Calculated properties

Compound & System & Method & Height of Cu above the clean surface's top atoms [Å] & Displacement of Cu from the lattice site [Å] & Distance from Cu to the nearest N [Å] & Distance from Cu to the nearest Ta [Å] & Bader charge of Cu [e] & Largest displacement of a host atom [Å] \\
\hline
substitutional Cu replacing one N atom at a depth of 0.8 Å beneath the N-terminated ε-TaN(10$\bar{1}$1) surface & structural relaxation displaces copper from the site & rev-vdW-DF2 & 0.53 & 1.50 & 2.13 & 2.57 & -0.39 & 0.17 \\